First-principles data

elementary step CCHCHCHC* → CCHCHCC* + H* on D0₂₃-type ZrAl3(110) with Al termination
functional: harmonic transition-state theory on r2SCAN+rVV10//rev-vdW-DF2
remark: the same calculation in rev-vdW-DF2 missed its lab check on barriers
log10 of the forward rate constant in s⁻¹ (200 °C): 2.4
log10 of the forward rate constant in s⁻¹ (300 °C): 4.3
log10 of the forward rate constant in s⁻¹ (400 °C): 5.6
log10 of the backward rate constant in s⁻¹ (300 °C, per site at unit coverages): 4.3

surface reaction Rh(hfac)(CO)2* -> Rh(hfac)(CO)* + CO* over the (211) facet of Rh precovered with 4.5 Si per nm², 1.78 nm² cell, hfac: hexafluoroacetylacetonate
functional: harmonic transition-state theory on r2SCAN+rVV10//rev-vdW-DF2
remark: the same calculation in rev-vdW-DF2 missed its lab check on clean surfaces' barriers; DFT didn't follow the whole path; the slab's lower magnetic state isn't used; may be too fast, as any rise to the separated fragments isn't counted
log10 of the forward rate constant in s⁻¹ (200 °C): 10.5
log10 of the forward rate constant in s⁻¹ (300 °C): 11.0
log10 of the forward rate constant in s⁻¹ (400 °C): 11.4
log10 of the reaction probability per collision from the gas (300 °C): 0.0

dissociation of adsorbed Al(CH3CH(CH2)CH3)3Cl into adsorbed Al(CH3CH(CH2)CH3)3 and adsorbed Cl on Al/Cu-terminated η2-CuAl(001), indexed with b < c < a
functional: harmonic transition-state theory on optB88-vdW//rev-vdW-DF2
remark: the same calculation in rev-vdW-DF2 missed its lab check on barriers
log10 of the forward rate constant in s⁻¹ (200 °C): 6.9
log10 of the forward rate constant in s⁻¹ (300 °C): 8.0
log10 of the forward rate constant in s⁻¹ (400 °C): 8.8

CHCCHCCH* + O* → CHCCHCC* + OH* on Ir(100)
functional: harmonic transition-state theory on RPBE//rev-vdW-DF2
log10 of the forward rate constant in s⁻¹ (200 °C, per site at unit coverages): 3.7
log10 of the forward rate constant in s⁻¹ (300 °C, per site at unit coverages): 5.3
log10 of the forward rate constant in s⁻¹ (400 °C, per site at unit coverages): 6.5
log10 of the backward rate constant in s⁻¹ (300 °C, per site at unit coverages): 7.3

reaction Cu(P(CH3)3)(acac)* → Cu(acac)* + P(CH3)3* on Al-terminated θ-CuAl2(001) precovered with 16.4 H per nm², 1.83 nm² cell, acac: acetylacetonate
functional: harmonic transition-state theory on rev-vdW-DF2
remark: this method missed its lab check on clean surfaces' barriers; the surface itself rearranges; a bond is so stretched that an adsorbate may be little more than its pieces; the layer rearranges into a higher form than its reference, and a lower one may exist; an adsorbed state may be short-lived; it may split as it lands; the saddle has no imaginary mode on a rigid slab; may include a further rebuilding of the surface; may be too fast, as any rise to the separated fragments isn't counted
log10 of the forward rate constant in s⁻¹ (200 °C): 2.9
log10 of the forward rate constant in s⁻¹ (300 °C): 4.5
log10 of the forward rate constant in s⁻¹ (400 °C): 5.6

the reaction NH3* + O* → NH2* + OH* on Pt(111)
functional: harmonic transition-state theory on r2SCAN+rVV10//rev-vdW-DF2
remark: the same calculation in rev-vdW-DF2 missed its lab check on barriers; the saddle is mainly another motion than the bond's breaking
log10 of the forward rate constant in s⁻¹ (200 °C, per site at unit coverages): -5.9
log10 of the forward rate constant in s⁻¹ (300 °C, per site at unit coverages): -2.5
log10 of the forward rate constant in s⁻¹ (400 °C, per site at unit coverages): -0.1
log10 of the backward rate constant in s⁻¹ (300 °C, per site at unit coverages): 3.5

SiH3CH3* → CH3* + SiH3* on Cl-precovered (6.9 nm⁻²) Ni/Si-terminated NiSi(111), simulation cell of 1.16 nm² in the surface plane
functional: harmonic transition-state theory on r2SCAN+rVV10//rev-vdW-DF2
remark: the same calculation in rev-vdW-DF2 missed its lab check on clean surfaces' barriers; the barrier may be too high, as the path starts above the reactants' lowest state; the saddle has no imaginary mode on a rigid slab; the layer rearranges into a higher form than its reference, and a lower one may exist
log10 of the forward rate constant in s⁻¹ (200 °C): -11.6
log10 of the forward rate constant in s⁻¹ (300 °C): -7.6
log10 of the forward rate constant in s⁻¹ (400 °C): -4.8
log10 of the reaction probability per collision from the gas (300 °C, if the layer doesn't block it): -20.0

reaction SiF* + H* → HF* + Si* on Co/Si-terminated CoSi2(110)
functional: harmonic transition-state theory on optB88-vdW//rev-vdW-DF2
remark: the same calculation in rev-vdW-DF2 missed its lab check on barriers
log10 of the forward rate constant in s⁻¹ (200 °C, per site at unit coverages): -11.5
log10 of the forward rate constant in s⁻¹ (300 °C, per site at unit coverages): -7.2
log10 of the forward rate constant in s⁻¹ (400 °C, per site at unit coverages): -4.1
log10 of the backward rate constant in s⁻¹ (300 °C, per site at unit coverages): 6.4

reaction AlCpCl* → Al(Cp)* + Cl* on Al/Co-terminated CoAl(110)
functional: harmonic transition-state theory on rev-vdW-DF2
remark: this method missed its lab check on barriers; an adsorbate's ring lies on the surface, and has nearly left its metal
log10 of the forward rate constant in s⁻¹ (200 °C): 3.5
log10 of the forward rate constant in s⁻¹ (300 °C): 5.0
log10 of the forward rate constant in s⁻¹ (400 °C): 6.1

reaction Ti(N(CH3)2)3(Cp)* → Ti(CH3NCH2)(N(CH3)2)2(Cp)* + H* on Si-terminated C54-TiSi2(111) precovered with 8.8 Cl per nm², simulation cell of 1.82 nm² in the surface plane
functional: harmonic transition-state theory on RPBE//rev-vdW-DF2
remark: the surface itself rearranges; the layer rearranges into a lower form than its reference; an adsorbed state may be short-lived; counts from the reactant's rearranged layer; may include a further rebuilding of the surface; only an estimate, as no saddle converged; may be too fast, as any rise to the separated fragments isn't counted; the reactant is unbound in this method, so this means little
log10 of the forward rate constant in s⁻¹ (200 °C): 2.1
log10 of the forward rate constant in s⁻¹ (300 °C): 3.8
log10 of the forward rate constant in s⁻¹ (400 °C): 5.0

Al(CH3)3* → Al(CH3)2* + CH3* on Cp-precovered (3.0 nm⁻²) Al/Sc-terminated Al3Sc(111), simulation cell of 2.03 nm² in the surface plane
functional: harmonic transition-state theory on RPBE//rev-vdW-DF2
remark: the surface itself rearranges; may include a further rebuilding of the surface; the reactant is unbound in this method, so this means little
log10 of the forward rate constant in s⁻¹ (200 °C): -6.0
log10 of the forward rate constant in s⁻¹ (300 °C): -3.2
log10 of the forward rate constant in s⁻¹ (400 °C): -1.3

Si2Cl6* → 2 SiCl3* on Si-terminated NbSi2(10-12) with 13.7 nm⁻² of preadsorbed F, simulation cell of 1.53 nm² in the surface plane
functional: harmonic transition-state theory on r2SCAN+rVV10//rev-vdW-DF2
remark: the same calculation in rev-vdW-DF2 missed its lab check on clean surfaces' barriers; the surface itself rearranges; the barrier may be too high, as the path starts above the reactants' lowest state; the layer rearranges into a higher form than its reference, and a lower one may exist; may include a further rebuilding of the surface; no saddle, and the path may rise further; may be too fast, as any rise to the separated fragments isn't counted
log10 of the forward rate constant in s⁻¹ (200 °C): -23.4
log10 of the forward rate constant in s⁻¹ (300 °C): -16.9
log10 of the forward rate constant in s⁻¹ (400 °C): -12.4

the reaction CH2NH2* → CHNH2* + H* on Al-terminated NiAl(100)
functional: harmonic transition-state theory on rev-vdW-DF2
remark: this method missed its lab check on barriers
log10 of the forward rate constant in s⁻¹ (200 °C): -1.1
log10 of the forward rate constant in s⁻¹ (300 °C): 1.5
log10 of the forward rate constant in s⁻¹ (400 °C): 3.4
log10 of the backward rate constant in s⁻¹ (300 °C, per site at unit coverages): 2.5

elementary step SiIN(CH3)2* + * → N(CH3)2* + SiI* on Si-terminated Mo5Si3(110)
functional: harmonic transition-state theory on rev-vdW-DF2
remark: this method missed its lab check on barriers
log10 of the forward rate constant in s⁻¹ (200 °C): 2.3
log10 of the forward rate constant in s⁻¹ (300 °C): 4.0
log10 of the forward rate constant in s⁻¹ (400 °C): 5.2
log10 of the backward rate constant in s⁻¹ (300 °C, per site at unit coverages): 1.8

surface decomposition of CH3CH(CH3)NCCH3* to CH3C(CH3)NCCH3* + H* on the Al termination of Ni2Al3(10-11)
functional: harmonic transition-state theory on RPBE//rev-vdW-DF2
log10 of the forward rate constant in s⁻¹ (200 °C): 2.6
log10 of the forward rate constant in s⁻¹ (300 °C): 4.5
log10 of the forward rate constant in s⁻¹ (400 °C): 5.8
log10 of the backward rate constant in s⁻¹ (300 °C, per site at unit coverages): 4.5

the reaction chd* → cyclo[CH2CHCHCHCHCH]* + H* on Ru(0001) precovered with 7.9 CO per nm², 1.02 nm² cell, chd: 1,3-cyclohexadiene
functional: harmonic transition-state theory on r2SCAN+rVV10//rev-vdW-DF2
remark: the same calculation in rev-vdW-DF2 missed its lab check on clean surfaces' barriers; may be too fast, as any rise to the separated fragments isn't counted
log10 of the forward rate constant in s⁻¹ (200 °C): 13.0
log10 of the forward rate constant in s⁻¹ (300 °C): 13.1
log10 of the forward rate constant in s⁻¹ (400 °C): 13.1

reaction Mo((CH3)3CN)2(N(CH3)2)2* → Mo((CH3)3CN)2(N(CH3)2)* + N(CH3)2* on Si-terminated Mo3Si(110)
functional: harmonic transition-state theory on optB88-vdW//rev-vdW-DF2
remark: the same calculation in rev-vdW-DF2 missed its lab check on barriers; the barrier may be far too high, as the path may not begin at the reactant's lowest pose
log10 of the forward rate constant in s⁻¹ (200 °C): 4.8
log10 of the forward rate constant in s⁻¹ (300 °C): 6.3
log10 of the forward rate constant in s⁻¹ (400 °C): 7.3

reaction Hf(N(CH3)2)2(NH2)(Cp)* → Hf(HN(CH3)2)(N(CH3)2)Cp(NH)* on Hf/N-terminated HfN(100)
functional: harmonic transition-state theory on RPBE//rev-vdW-DF2
remark: a much lower path may exist
log10 of the forward rate constant in s⁻¹ (200 °C): -1.1
log10 of the forward rate constant in s⁻¹ (300 °C): 1.5
log10 of the forward rate constant in s⁻¹ (400 °C): 3.3
log10 of the backward rate constant in s⁻¹ (300 °C): 5.8

the reaction CHCCHC* → CCHCC* + H* on Si-terminated HfSi(210) (axes b < c < a)
functional: harmonic transition-state theory on rev-vdW-DF2
remark: this method missed its lab check on barriers
log10 of the forward rate constant in s⁻¹ (200 °C): 2.2
log10 of the forward rate constant in s⁻¹ (300 °C): 4.2
log10 of the forward rate constant in s⁻¹ (400 °C): 5.6
log10 of the backward rate constant in s⁻¹ (300 °C, per site at unit coverages): 7.9

reaction Ni(CH2CHCH2)2* → Ni(CH2CHCH2)* + CH2CHCH2* on Si-terminated NiSi2(111) precovered with 5.2 CH3 per nm², simulation cell of 1.15 nm² in the surface plane
functional: harmonic transition-state theory on rev-vdW-DF2
remark: this method missed its lab check on clean surfaces' barriers; the barrier may be too high, as the path starts above the reactants' lowest state; the saddle has no imaginary mode on a rigid slab; may be too fast, as any rise to the separated fragments isn't counted
log10 of the forward rate constant in s⁻¹ (200 °C): 8.8
log10 of the forward rate constant in s⁻¹ (300 °C): 9.6
log10 of the forward rate constant in s⁻¹ (400 °C): 10.1
log10 of the reaction probability per collision from the gas (300 °C, if the layer doesn't block it): 0.0

reaction W((CH3)3CN)2(N(CH3)2)2* → W(CH3C(CH2)(CH3)N)((CH3)3CN)(N(CH3)2)2* + H* on Si-terminated tetragonal WSi2(112)
functional: harmonic transition-state theory on rev-vdW-DF2
remark: this method missed its lab check on barriers
log10 of the forward rate constant in s⁻¹ (200 °C): -3.8
log10 of the forward rate constant in s⁻¹ (300 °C): -0.9
log10 of the forward rate constant in s⁻¹ (400 °C): 1.2
log10 of the backward rate constant in s⁻¹ (300 °C, per site at unit coverages): -5.8
log10 of the reaction probability per collision from the gas (300 °C): 0.0

decomposition of SiI2OH* into SiIOH* and I* over the Mo/Si-terminated (110) facet of MoSi2 in its tetragonal phase
functional: harmonic transition-state theory on rev-vdW-DF2
remark: this method missed its lab check on barriers
log10 of the forward rate constant in s⁻¹ (200 °C): 11.4
log10 of the forward rate constant in s⁻¹ (300 °C): 11.6
log10 of the forward rate constant in s⁻¹ (400 °C): 11.7
log10 of the backward rate constant in s⁻¹ (300 °C, per site at unit coverages): 12.4

the reaction CH3OH* → CH2OH* + H* on Mo(321) precovered with 3.6 N(CH3)2 per nm², 1.11 nm² cell
functional: harmonic transition-state theory on rev-vdW-DF2
remark: this method missed its lab check on clean surfaces' barriers
log10 of the forward rate constant in s⁻¹ (200 °C): 5.4
log10 of the forward rate constant in s⁻¹ (300 °C): 6.6
log10 of the forward rate constant in s⁻¹ (400 °C): 7.5
log10 of the backward rate constant in s⁻¹ (300 °C, per site at unit coverages): 3.9
log10 of the reaction probability per collision from the gas (300 °C, if the layer doesn't block it): -7.6

the reaction TiI4* → TiI3* + I* on Al-terminated γ-TiAl(110) precovered with 8.8 CH3 per nm², 1.37 nm² cell
functional: harmonic transition-state theory on r2SCAN+rVV10//rev-vdW-DF2
remark: the same calculation in rev-vdW-DF2 missed its lab check on clean surfaces' barriers; the surface itself rearranges; the energy of spin polarization is rev-vdW-DF2's; the layer rearranges into a lower form than its reference; the layer has a lower arrangement that the search missed; counts from the reactant's rearranged layer; the search may have missed a lower arrangement of the layer; may include a further rebuilding of the surface; the layer is metastable; the slab's lower magnetic state isn't used; may be too fast, as any rise to the separated fragments isn't counted; DFT didn't follow the whole path
log10 of the forward rate constant in s⁻¹ (200 °C): 7.2
log10 of the forward rate constant in s⁻¹ (300 °C): 8.1
log10 of the forward rate constant in s⁻¹ (400 °C): 8.7